First-principles data

[r2SCAN+rVV10] otherwise clean InP(110), reaction In(CH3)2* → InCH3* + CH3(g) (desorption of a radical) at a surface P atom, 1.47 nm² cell: r_In-C of the bond to be broken, before breaking = 2.17 Å